formula, method, remark, result
"amorphous Fe–Ti–B–P (61 at.% Fe, 9 at.% Ti, 7 at.% B and 23 at.% P)", r²SCAN, a learned potential made the glass, harmonic heat capacity (100 K) 0.255 J/(g K); harmonic heat capacity (150 K) 0.356 J/(g K); harmonic heat capacity (200 K) 0.416 J/(g K); harmonic heat capacity (250 K) 0.452 J/(g K); harmonic heat capacity (300 K) 0.475 J/(g K); harmonic heat capacity (400 K) 0.501 J/(g K)
"amorphous Fe–Co–B–P (55 at.% Fe, 18 at.% Co, 8 at.% B and 19 at.% P)", r²SCAN, a learned potential made the glass, harmonic heat capacity (500 K) 0.492 J/(g K); harmonic heat capacity (600 K) 0.500 J/(g K)
amorphous La63Zr16Hf12Ti9 oxide, r2SCAN+rVV10, a learned potential made the glass, harmonic heat capacity (100 K) 0.168 J/(g K); harmonic heat capacity (150 K) 0.241 J/(g K); harmonic heat capacity (200 K) 0.293 J/(g K); harmonic heat capacity (250 K) 0.329 J/(g K); harmonic heat capacity (300 K) 0.353 J/(g K); harmonic heat capacity (400 K) 0.383 J/(g K)
"amorphous Ge–Te–Se–S (30 at.% Ge, 26 at.% Te, 20 at.% Se and 24 at.% S)", r2SCAN+rVV10, a learned potential made the glass, harmonic heat capacity (100 K) 0.207 J/(g K); harmonic heat capacity (150 K) 0.251 J/(g K); harmonic heat capacity (200 K) 0.274 J/(g K); harmonic heat capacity (250 K) 0.288 J/(g K); harmonic heat capacity (300 K) 0.296 J/(g K); harmonic heat capacity (400 K) 0.305 J/(g K)
amorphous InMgSnOx (In:Mg:Sn = 70:20:10), r2SCAN+rVV10, a learned potential made the glass, harmonic heat capacity (100 K) 0.172 J/(g K); harmonic heat capacity (150 K) 0.255 J/(g K); harmonic heat capacity (200 K) 0.319 J/(g K); harmonic heat capacity (250 K) 0.366 J/(g K); harmonic heat capacity (300 K) 0.398 J/(g K); harmonic heat capacity (400 K) 0.439 J/(g K)
"amorphous Hf-Sc-O-N (cation ratio Hf:Sc = 70:30, N/(N+O) = 0.5)", r2SCAN+rVV10, a learned potential made the glass, harmonic heat capacity (100 K) 0.122 J/(g K); harmonic heat capacity (150 K) 0.182 J/(g K); harmonic heat capacity (200 K) 0.229 J/(g K); harmonic heat capacity (250 K) 0.265 J/(g K); harmonic heat capacity (300 K) 0.291 J/(g K); harmonic heat capacity (400 K) 0.324 J/(g K)
amorphous SiSrMgOx (Si:Sr:Mg = 77:14:9), r2SCAN+rVV10, a learned potential made the glass, harmonic heat capacity (500 K) 0.862 J/(g K); harmonic heat capacity (600 K) 0.914 J/(g K)
amorphous Sb27As20Te53, r2SCAN+rVV10, a learned potential made the glass, harmonic heat capacity (100 K) 0.176 J/(g K); harmonic heat capacity (150 K) 0.196 J/(g K); harmonic heat capacity (200 K) 0.204 J/(g K); harmonic heat capacity (250 K) 0.208 J/(g K); harmonic heat capacity (300 K) 0.210 J/(g K); harmonic heat capacity (400 K) 0.213 J/(g K)
amorphous TaSi (atomic ratio Ta:Si = 80:20), r²SCAN, a learned potential made the glass, harmonic heat capacity (100 K) 0.109 J/(g K); harmonic heat capacity (150 K) 0.132 J/(g K); harmonic heat capacity (200 K) 0.144 J/(g K); harmonic heat capacity (250 K) 0.151 J/(g K); harmonic heat capacity (300 K) 0.155 J/(g K); harmonic heat capacity (400 K) 0.159 J/(g K)
"amorphous SiCN (atomic ratio Si:C:N = 49:40:11, mass density 2.613 g cm⁻³)", r2SCAN+rVV10, a learned potential made the glass; the glass is under strong stress, harmonic heat capacity (500 K) 1.01 J/(g K); harmonic heat capacity (600 K) 1.07 J/(g K)
amorphous tin zinc oxide (Sn0.74Zn0.26O1.74), r2SCAN+rVV10, a learned potential made the glass, harmonic heat capacity (100 K) 0.169 J/(g K); harmonic heat capacity (150 K) 0.249 J/(g K); harmonic heat capacity (200 K) 0.312 J/(g K); harmonic heat capacity (250 K) 0.359 J/(g K); harmonic heat capacity (300 K) 0.393 J/(g K); harmonic heat capacity (400 K) 0.437 J/(g K)
"amorphous B0.342C0.658:H (27 at.% H, mass density 2.213 g cm⁻³)", r2SCAN+rVV10, a learned potential made the glass; the glass is under strong stress, harmonic heat capacity (500 K) 1.64 J/(g K); harmonic heat capacity (600 K) 1.86 J/(g K)
amorphous NbTaTiTeOx (Nb:Ta:Ti:Te = 35:24:16:25), r2SCAN+rVV10, a learned potential made the glass, harmonic heat capacity (500 K) 0.477 J/(g K); harmonic heat capacity (600 K) 0.494 J/(g K)
"amorphous As–Sb–Se (11 at.% As, 50 at.% Sb and 39 at.% Se)", r2SCAN+rVV10, a learned potential made the glass, harmonic heat capacity (100 K) 0.194 J/(g K); harmonic heat capacity (150 K) 0.221 J/(g K); harmonic heat capacity (200 K) 0.233 J/(g K); harmonic heat capacity (250 K) 0.238 J/(g K); harmonic heat capacity (300 K) 0.242 J/(g K); harmonic heat capacity (400 K) 0.245 J/(g K)
"amorphous Ge–Te–Se (47 at.% Ge, 27 at.% Te and 26 at.% Se)", r2SCAN+rVV10, a learned potential made the glass, harmonic heat capacity (500 K) 0.276 J/(g K); harmonic heat capacity (600 K) 0.277 J/(g K)
"amorphous Al-Si-O-N (cation ratio Al:Si = 58:42, N/(N+O) = 0.5)", r2SCAN+rVV10, a learned potential made the glass, harmonic heat capacity (100 K) 0.198 J/(g K); harmonic heat capacity (150 K) 0.362 J/(g K); harmonic heat capacity (200 K) 0.511 J/(g K); harmonic heat capacity (250 K) 0.638 J/(g K); harmonic heat capacity (300 K) 0.742 J/(g K); harmonic heat capacity (400 K) 0.892 J/(g K)
"amorphous Ge–As–Te–Se (41 at.% Ge, 20 at.% As, 31 at.% Te and 8 at.% Se)", r2SCAN+rVV10, a learned potential made the glass, harmonic heat capacity (100 K) 0.200 J/(g K); harmonic heat capacity (150 K) 0.235 J/(g K); harmonic heat capacity (200 K) 0.251 J/(g K); harmonic heat capacity (250 K) 0.259 J/(g K); harmonic heat capacity (300 K) 0.264 J/(g K); harmonic heat capacity (400 K) 0.269 J/(g K)
amorphous TaSiN (atomic ratio Ta:Si:N = 50:20:30), r²SCAN, a learned potential made the glass, harmonic heat capacity (100 K) 0.109 J/(g K); harmonic heat capacity (150 K) 0.147 J/(g K); harmonic heat capacity (200 K) 0.173 J/(g K); harmonic heat capacity (250 K) 0.192 J/(g K); harmonic heat capacity (300 K) 0.205 J/(g K); harmonic heat capacity (400 K) 0.221 J/(g K)
"amorphous Si-Al-Hf-O-N (cation ratio Si:Al:Hf = 40:31:29, N/(N+O) = 0.13)", r2SCAN+rVV10, a learned potential made the glass, harmonic heat capacity (500 K) 0.570 J/(g K); harmonic heat capacity (600 K) 0.601 J/(g K)
amorphous SnGaInZnOx (Sn:Ga:In:Zn = 52:27:11:10), r2SCAN+rVV10, a learned potential made the glass, harmonic heat capacity (100 K) 0.170 J/(g K); harmonic heat capacity (150 K) 0.253 J/(g K); harmonic heat capacity (200 K) 0.318 J/(g K); harmonic heat capacity (250 K) 0.367 J/(g K); harmonic heat capacity (300 K) 0.403 J/(g K); harmonic heat capacity (400 K) 0.449 J/(g K)
"amorphous Si0.491N0.509:H (26 at.% H, mass density 2.3 g cm⁻³)", r2SCAN+rVV10, a learned potential made the glass, harmonic heat capacity (100 K) 0.206 J/(g K); harmonic heat capacity (150 K) 0.367 J/(g K); harmonic heat capacity (200 K) 0.521 J/(g K); harmonic heat capacity (250 K) 0.664 J/(g K); harmonic heat capacity (300 K) 0.789 J/(g K); harmonic heat capacity (400 K) 0.982 J/(g K)
amorphous BAlGeSiOx (B:Al:Ge:Si = 55:24:12:9), r2SCAN+rVV10, a learned potential made the glass; the cells have voids, harmonic heat capacity (500 K) 1.00 J/(g K); harmonic heat capacity (600 K) 1.07 J/(g K)
amorphous Fe–B (76 at.% Fe and 24 at.% B), r²SCAN, a learned potential made the glass, harmonic heat capacity (500 K) 0.519 J/(g K); harmonic heat capacity (600 K) 0.529 J/(g K)
amorphous NbLaOx (Nb:La = 58:42), r2SCAN+rVV10, a learned potential made the glass, harmonic heat capacity (500 K) 0.473 J/(g K); harmonic heat capacity (600 K) 0.488 J/(g K)
"amorphous Ag–Ge–Te (19 at.% Ag, 20 at.% Ge and 61 at.% Te)", r2SCAN+rVV10, a learned potential made the glass, harmonic heat capacity (500 K) 0.219 J/(g K); harmonic heat capacity (600 K) 0.220 J/(g K)
amorphous Sb28Ge13Ga6Te53, r2SCAN+rVV10, a learned potential made the glass, harmonic heat capacity (100 K) 0.178 J/(g K); harmonic heat capacity (150 K) 0.197 J/(g K); harmonic heat capacity (200 K) 0.205 J/(g K); harmonic heat capacity (250 K) 0.209 J/(g K); harmonic heat capacity (300 K) 0.211 J/(g K); harmonic heat capacity (400 K) 0.213 J/(g K)
amorphous Ge28S56Se16, r2SCAN+rVV10, a learned potential made the glass, harmonic heat capacity (500 K) 0.469 J/(g K); harmonic heat capacity (600 K) 0.475 J/(g K)
"amorphous Fe–Si–B (68 at.% Fe, 20 at.% Si and 12 at.% B)", r²SCAN, a learned potential made the glass; some cells are partly ordered, harmonic heat capacity (500 K) 0.524 J/(g K); harmonic heat capacity (600 K) 0.533 J/(g K)
"amorphous SiC (atomic ratio Si:C = 62:38, mass density 2.280 g cm⁻³)", r2SCAN+rVV10, a learned potential made the glass, harmonic heat capacity (100 K) 0.214 J/(g K); harmonic heat capacity (150 K) 0.390 J/(g K); harmonic heat capacity (200 K) 0.541 J/(g K); harmonic heat capacity (250 K) 0.661 J/(g K); harmonic heat capacity (300 K) 0.755 J/(g K); harmonic heat capacity (400 K) 0.882 J/(g K)
amorphous Hf32La30Si22Al16 oxide, r2SCAN+rVV10, a learned potential made the glass, harmonic heat capacity (500 K) 0.438 J/(g K); harmonic heat capacity (600 K) 0.455 J/(g K)
amorphous Zr75Ni25, r²SCAN, a learned potential made the glass, harmonic heat capacity (100 K) 0.216 J/(g K); harmonic heat capacity (150 K) 0.257 J/(g K); harmonic heat capacity (200 K) 0.274 J/(g K); harmonic heat capacity (250 K) 0.283 J/(g K); harmonic heat capacity (300 K) 0.288 J/(g K); harmonic heat capacity (400 K) 0.293 J/(g K)
"amorphous As–Se–S (7 at.% As, 24 at.% Se and 69 at.% S)", r2SCAN+rVV10, a learned potential made the glass, harmonic heat capacity (100 K) 0.310 J/(g K); harmonic heat capacity (150 K) 0.386 J/(g K); harmonic heat capacity (200 K) 0.434 J/(g K); harmonic heat capacity (250 K) 0.464 J/(g K); harmonic heat capacity (300 K) 0.483 J/(g K); harmonic heat capacity (400 K) 0.505 J/(g K)